Simulation summary

Calculations on B1 VC (-1.6% biaxial strain in the (001) plane) with GFN1-xTB (tight binding) yield an energy relative to the unstrained cell of 6.000 meV/atom and a mean in-plane stress, positive in tension of -7.790 GPa.